Computed values

- ordered SrBiI₀.₅Br₀.₅ [P4/nmm]: r²SCAN energy width ΔE of the transparent range above the lowest plasmon resonance 0.00 eV, width of the energy window where the principal components of Re ε differ in sign 2.18 eV, chroma C* 51, lightness L* 82, a* (+ red, − green) -5, CIELAB yellow-blue coordinate b* 51
- CuSe [P4/nmm]: r2SCAN+rVV10 energy width ΔE of the transparent range above the lowest plasmon resonance 0.04 eV, width of the energy window where the principal components of Re ε differ in sign 0.00 eV, chroma C* 51, lightness L* 69, a* (+ red, − green) 41, CIELAB yellow-blue coordinate b* 30
- Rb₂AuTl [I4/mmm]: r²SCAN energy width ΔE of the transparent range above the lowest plasmon resonance 0.29 eV, width of the energy window where the principal components of Re ε differ in sign 0.00 eV, chroma C* 4, lightness L* 59, a* (+ red, − green) -4, CIELAB yellow-blue coordinate b* 1
- SrBiI [I4/mmm]: r2SCAN+rVV10 energy width ΔE of the transparent range above the lowest plasmon resonance 0.01 eV, width of the energy window where the principal components of Re ε differ in sign 2.09 eV, chroma C* 51, lightness L* 79, a* (+ red, − green) 4, CIELAB yellow-blue coordinate b* 51
- layered LiTiO₂: r²SCAN energy width ΔE of the transparent range above the lowest plasmon resonance 2.70 eV, width of the energy window where the principal components of Re ε differ in sign 0.82 eV, chroma C* 45, lightness L* 42, a* (+ red, − green) 41, CIELAB yellow-blue coordinate b* 19
- SrIn [Pm3̄m]: r²SCAN energy width ΔE of the transparent range above the lowest plasmon resonance 10.37 eV, width of the energy window where the principal components of Re ε differ in sign 0.00 eV, chroma C* 9, lightness L* 79, a* (+ red, − green) 6, CIELAB yellow-blue coordinate b* -7
- PbTi4Cl4 [P-3m1]: r²SCAN energy width ΔE of the transparent range above the lowest plasmon resonance 0.00 eV, width of the energy window where the principal components of Re ε differ in sign 0.85 eV, chroma C* 7, lightness L* 72, a* (+ red, − green) 1, CIELAB yellow-blue coordinate b* -7
- TlIBr [I4/mmm]: r2SCAN+rVV10 energy width ΔE of the transparent range above the lowest plasmon resonance 1.07 eV, width of the energy window where the principal components of Re ε differ in sign 2.15 eV, chroma C* 71, lightness L* 77, a* (+ red, − green) -6, CIELAB yellow-blue coordinate b* 70
- CaThSe₂ [R3̄m]: r²SCAN energy width ΔE of the transparent range above the lowest plasmon resonance 0.00 eV, width of the energy window where the principal components of Re ε differ in sign 0.27 eV, chroma C* 11, lightness L* 53, a* (+ red, − green) 10, CIELAB yellow-blue coordinate b* -6
- Na₃Hg [Fm3̄m]: r²SCAN energy width ΔE of the transparent range above the lowest plasmon resonance 0.00 eV, width of the energy window where the principal components of Re ε differ in sign 0.00 eV, chroma C* 5, lightness L* 93, a* (+ red, − green) -2, CIELAB yellow-blue coordinate b* 5
- HfHCl [R3̄m]: r2SCAN+rVV10 energy width ΔE of the transparent range above the lowest plasmon resonance 0.00 eV, width of the energy window where the principal components of Re ε differ in sign 0.27 eV, chroma C* 9, lightness L* 60, a* (+ red, − green) 8, CIELAB yellow-blue coordinate b* -2
- KYI₃ [P6₃/m]: r2SCAN+rVV10 energy width ΔE of the transparent range above the lowest plasmon resonance 2.97 eV, width of the energy window where the principal components of Re ε differ in sign 1.28 eV, chroma C* 2, lightness L* 37, a* (+ red, − green) 1, CIELAB yellow-blue coordinate b* -2
- CaSn [Cmcm]: r²SCAN energy width ΔE of the transparent range above the lowest plasmon resonance 0.00 eV, width of the energy window where the principal components of Re ε differ in sign 0.02 eV, chroma C* 1, lightness L* 74, a* (+ red, − green) 0.00, CIELAB yellow-blue coordinate b* 0.00
- Ca₂BrF₂ [P4mm]: r²SCAN energy width ΔE of the transparent range above the lowest plasmon resonance 4.38 eV, width of the energy window where the principal components of Re ε differ in sign 0.93 eV, chroma C* 6, lightness L* 29, a* (+ red, − green) -1, CIELAB yellow-blue coordinate b* -5
- Na8PdBi7Sb2 [P4/mmm]: r2SCAN+rVV10 energy width ΔE of the transparent range above the lowest plasmon resonance 0.00 eV, width of the energy window where the principal components of Re ε differ in sign 1.18 eV, chroma C* 3, lightness L* 85, a* (+ red, − green) 0.00, CIELAB yellow-blue coordinate b* 3
- Au₄Zn₃Al₅ [P4̄3m]: r²SCAN energy width ΔE of the transparent range above the lowest plasmon resonance 0.00 eV, width of the energy window where the principal components of Re ε differ in sign 0.00 eV, chroma C* 40, lightness L* 92, a* (+ red, − green) -7, CIELAB yellow-blue coordinate b* 39
- Li₂Zr₅Se₈ [C2/m]: r²SCAN energy width ΔE of the transparent range above the lowest plasmon resonance 0.00 eV, width of the energy window where the principal components of Re ε differ in sign 0.00 eV, chroma C* 9, lightness L* 51, a* (+ red, − green) -2, CIELAB yellow-blue coordinate b* -8
- Li₂MgPb₃ [Cmmm]: r²SCAN energy width ΔE of the transparent range above the lowest plasmon resonance 0.00 eV, width of the energy window where the principal components of Re ε differ in sign 0.00 eV, chroma C* 8, lightness L* 97, a* (+ red, − green) -2, CIELAB yellow-blue coordinate b* 7
- ordered Sr₀.₅Ca₀.₅Hg [Fm3̄m]: r²SCAN energy width ΔE of the transparent range above the lowest plasmon resonance 0.00 eV, width of the energy window where the principal components of Re ε differ in sign 0.00 eV, chroma C* 8, lightness L* 84, a* (+ red, − green) 6, CIELAB yellow-blue coordinate b* 6
- Li₅Cu₂Si₂ [P3̄m1]: r2SCAN+rVV10 energy width ΔE of the transparent range above the lowest plasmon resonance 0.00 eV, width of the energy window where the principal components of Re ε differ in sign 0.36 eV, chroma C* 36, lightness L* 78, a* (+ red, − green) -1, CIELAB yellow-blue coordinate b* 36
- KNa2MgP [P4/nmm]: r2SCAN+rVV10 energy width ΔE of the transparent range above the lowest plasmon resonance 0.33 eV, width of the energy window where the principal components of Re ε differ in sign 0.63 eV, chroma C* 15, lightness L* 64, a* (+ red, − green) -3, CIELAB yellow-blue coordinate b* 14
- Ta4N5 [I4/m]: r²SCAN energy width ΔE of the transparent range above the lowest plasmon resonance 0.00 eV, lightness L* 85, plasma energy (minimum over polarisation directions) 2.97 eV
- LiMgPdGe [F4̄3m]: r²SCAN energy width ΔE of the transparent range above the lowest plasmon resonance 0.30 eV, width of the energy window where the principal components of Re ε differ in sign 0.00 eV, chroma C* 45, lightness L* 48, a* (+ red, − green) 33, CIELAB yellow-blue coordinate b* -30
- LiBaBiTe [P4/nmm]: r2SCAN+rVV10 energy width ΔE of the transparent range above the lowest plasmon resonance 0.00 eV, width of the energy window where the principal components of Re ε differ in sign 1.60 eV, chroma C* 23, lightness L* 50, a* (+ red, − green) 22, CIELAB yellow-blue coordinate b* -8
- Cu₃S₂ [P6₃/mmc]: r²SCAN energy width ΔE of the transparent range above the lowest plasmon resonance 0.26 eV, width of the energy window where the principal components of Re ε differ in sign 0.37 eV, chroma C* 7, lightness L* 51, a* (+ red, − green) -7, CIELAB yellow-blue coordinate b* 0.00
- KTa3S6 [P-62m]: r²SCAN energy width ΔE of the transparent range above the lowest plasmon resonance 1.31 eV, width of the energy window where the principal components of Re ε differ in sign 0.75 eV, chroma C* 9, lightness L* 54, a* (+ red, − green) 2, CIELAB yellow-blue coordinate b* -8
- Nb₄C₂SCl₂ [R3m]: r2SCAN+rVV10 energy width ΔE of the transparent range above the lowest plasmon resonance 0.00 eV, width of the energy window where the principal components of Re ε differ in sign 0.50 eV, chroma C* 29, lightness L* 81, a* (+ red, − green) -10, CIELAB yellow-blue coordinate b* 27
- NaLiSbBr₄ [I4̄m2]: r2SCAN+rVV10 energy width ΔE of the transparent range above the lowest plasmon resonance 1.08 eV, width of the energy window where the principal components of Re ε differ in sign 2.23 eV, chroma C* 65, lightness L* 82, a* (+ red, − green) -16, CIELAB yellow-blue coordinate b* 63
- Zr2Se3 [Immm]: r2SCAN+D4 energy width ΔE of the transparent range above the lowest plasmon resonance 0.00 eV, width of the energy window where the principal components of Re ε differ in sign 0.00 eV, chroma C* 16, lightness L* 54, a* (+ red, − green) 4, CIELAB yellow-blue coordinate b* -15